Within PBEsol on r²SCAN+rVV10 geometries, a free-standing (001) film of 12 cation layers cut from tetragonal (P42/nmc) Hf0.5Zr0.5O2 (indexed on a 3.6 × 3.6 × 5.2 Å cell, Hf and Zr in alternate planes, bare) (remark: not checked against measurements) is found to have a surface energy γ (mean of both faces) of 1.39 J/m^2, an energy above the bulk monoclinic (P21/c) polymorph of 292.6 meV per cation, a total energy of the corresponding bulk phase relative to the bulk m-phase (P21/c) of 106.7 meV per cation and an absolute vacuum-level difference between the two surfaces of 0.00 eV.
Within r²SCAN-D4//ωB97X-D3(BJ), the gas-phase dissociation C5Me5H → C5Me5 + H (parent molecule: pentamethylcyclopentadiene) (remark: not checked against measurements) is found to have a BDE at 0 K of 3.06 eV.
Within HSE06 on r²SCAN geometries, an In atom (bonded to 5 O; 2.68 Å from the defect) at interstitial H (charge +1; as a hydroxyl; nearest metals Zn at 2.2 Å, Ga at 2.5 Å, In at 2.7 Å, In at 2.7 Å and In at 2.7 Å) in In-Ga-Zn oxide (amorphous, 5:1:3 metal atomic ratio) (remark: such values missed their lab check, which had only other elements; a learned potential made the glass; the structure isn't a minimum in HSE06) is found to have a ¹¹⁵In quadrupole coupling C_Q (eQV_zz/h) of 112 MHz.
Within LAK + Boltzmann transport with a constant relaxation time, Y3Ir (Pnma) (r2SCAN-relaxed structure, c < a < b) (remark: the same calculation in r2SCAN missed its lab check on Hall coefficients for a constant mean free path; a component's sign depends on the scattering that is assumed) is found to have an ordinary Hall coefficient R0 at 295 K in a weak field parallel to a (negative for electron-like carriers) of 9.66 ×10⁻¹⁰ m³/C, an ordinary RH at 295 K (H ∥ b, low-field limit, negative if electron-like) of -1.55 ×10⁻¹⁰ m³/C, an ordinary Hall coefficient R0 in the low-field limit (T = 295 K, H ∥ c, negative for electrons) of 10.7 ×10⁻¹⁰ m³/C and a direction-averaged ordinary low-field Hall coefficient RH at 295 K (negative for electrons) of 6.28 ×10⁻¹⁰ m³/C.
Within PBE0-D3(BJ)/SMD//B3LYP-D4, the splitting of the silicon model compound Si(SiH3)2(OH)-SiH3 at the Si-Si bond by HF in water (with 4 extra explicit water molecules and 1 M etchant, via an associative route other than the lowest route identified) (remark: this method missed its lab check) is found to have a maximum Gibbs energy rise from the reactants or any minimum to a later transition state at 25 °C of 96.2 kJ/mol.
HfRuSi (Ima2) (r2SCAN structure, axes c < a < b) was studied in HSE06, where its ρ₀λ product along a (constant mean free path approximation) equals 16.7 ×10⁻¹⁶ Ω m², its b-axis ρ₀λ figure of merit in the constant-mean-free-path approximation equals 95.7 ×10⁻¹⁶ Ω m², its ρ₀λ product along c (constant mean free path approximation) equals 63.5 ×10⁻¹⁶ Ω m² and its resistivity-mean free path product ρλ in the constant-λ approximation (from the orientationally averaged conductivity) equals 34.9 ×10⁻¹⁶ Ω m².
the gas-phase oxygen transfer Ir(acac)(CO) + N2O → IrO(acac)(CO) + N2 (acac: acetylacetonate) was studied in PBE0-D3(BJ)//ωB97X-D3(BJ) (remark: the same calculation in ωB97M-V missed its lab check on activation energies; strong spin-orbit coupling is left out), where its activation enthalpy at 298 K relative to the separated reactants on the triplet surface equals 71.6 kJ/mol.
perovskite CaTiO3 ((111) film at 0% biaxial strain, space group Pmn21) was studied in GGA-PBEsol (remark: not checked against measurements), where its lowest zone-centre optical mode frequency (20-atom cell, LO–TO splitting neglected) equals 83 cm^-1 and its highest long-wavelength optical phonon frequency (20-atom cell, no longitudinal-transverse splitting) equals 796 cm^-1.
The nitrogen vacancy in Si2N2O (Cmc2_1) (overall spin moment 1 μB when the defect charge is 0, 0 μB when it is -1) was studied in DD-r²SCAN + one-dimensional multiphonon theory with HSE06 coupling (remark: the same atoms are lower as another defect; such values missed their lab check badly, and real capture can be far faster), where its direct MPE electron capture cross section at 300 K (initial charge 0) equals 1.3e-21 cm².
Within r²SCAN, As on O's site in monoclinic HfO2 (P21/c) (on the O site with 3 Hf neighbours at a mean 2.08 Å, net spin 0 μB at charge +7 and 1 μB at charge +6) (remark: it has rearranged away from the named sites; one charge is never the lowest (negative U); an unsure charge correction; such energies were too low in their lab check) is found to have an Eem^vert (e⁻ capture, initial q = +7) of 1.19 eV.
Within harmonic transition-state theory on optB88-vdW//rev-vdW-DF2, the reaction SiN(CH3)2* + H* → HN(CH3)2* + Si* on Si-terminated TaSi2(10-12) (remark: the same calculation in rev-vdW-DF2 missed its lab check on barriers; the saddle is only one stage's, and another may be higher; DFT didn't follow the whole path) is found to have a log10 of the forward rate coefficient in s⁻¹ per surface site at 200 °C, for unit coverages of the reactants of -1.3, a log10 of the forward rate coefficient in s⁻¹ per surface site at 300 °C, for unit coverages of the reactants of 1.3, a log10 of the forward rate coefficient in s⁻¹ per surface site at 400 °C, for unit coverages of the reactants of 3.1 and a 300 °C reverse rate constant per site at unit coverages, log10(k/s⁻¹) of 4.4.
Within ωB97M-V//PBE0-D3(BJ), the gas-phase reaction AlI3 + H2O → AlI2(OH) + HI (remark: not checked against measurements) is found to have a ΔH(298 K) of reaction of 5.7 kJ/mol, a Gibbs free energy change of the reaction at 298 K and 1 bar of 2 kJ/mol, a Gibbs free energy change of the reaction at 500 K and 1 bar of -2 kJ/mol and a Gibbs free energy change of the reaction at 700 K and 1 bar of -7 kJ/mol.
H_i defect in amorphous In-Zn oxide, cation ratio In:Zn = 2:1 (mean across sites) was studied in HSE06 (relaxed in HSE06) + transition-state theory with r²SCAN prefactors (remark: a learned potential made the glass; not checked against measurements; only 9 of 32 sites gave a value; in r2SCAN it would probably ionise first at most sites; a larger cell would probably lower r2SCAN's barrier at most sites), where its log₁₀ Γ (Γ in s⁻¹), minimum-barrier hop from metal-bonded H to hydroxyl, charge -1, T = 100 °C equals -1.9, its log₁₀ Γ (Γ in s⁻¹), minimum-barrier hop from metal-bonded H to hydroxyl, charge -1, T = 250 °C equals 2.5 and its log₁₀ Γ (Γ in s⁻¹), minimum-barrier hop from metal-bonded H to hydroxyl, charge -1, T = 400 °C equals 5.1.
fcc Rh(111) with a single Ta adatom per supercell (A = 100 Å² per surface cell) was studied in r²SCAN + Boltzmann transport (remark: this method missed its lab check), where its diffuse scattering fraction 1 - p (0 for specular scattering) equals 0.808, its resistivity increase due to surface scattering times film thickness, per surface, for thick films equals 4.19 μΩ cm nm, its non-specular (diffuse) scattering cross section per defect equals 17.5 Å² and its Δ(ρt)/nd with nd in nm⁻² (clean surface as reference) equals 0.91 μΩ cm nm.
Within r²SCAN+rVV10//rev-vdW-DF2, SiCl* on Ir(111) (remark: the same calculation in rev-vdW-DF2 missed its lab check) is found to have a formation energy E_f with respect to gaseous SiH4, HCl and H2 of -3.35 eV.
Within RPBE on r²SCAN geometries, an added Hf atom in a-WN (seeded in the largest open-volume sites and relaxed, site-averaged) (remark: the same calculation in r2SCAN missed its lab check; a learned potential made the glass; other atoms move most in some hops; the glass settled further at some sites; some hops don't start from their lowest state; single hops understate the barrier to diffusion) is found to have a lowest single-hop migration barrier of 1.46 eV and an E_sol at the saddle point of the easiest hop, referenced to bulk Hf of -0.23 eV.